Computed values

Formula  Case  Theory  Remark  Closest N(ads)–Mo(surf) contact [Å]  Closest O(ads)–Mo(surf) contact [Å]  N–N bond length in the adsorbate [Å]  N–O bond distance in the adsorbate [Å]
N2O adsorbed on Mo(110) with a precoverage of 2.7 CH2CHCH2 nm⁻²  1.12 nm² of surface per periodic cell  rev-vdW-DF2  an adsorbed state may be short-lived; it may split as it lands  2.05  2.02  1.32  1.57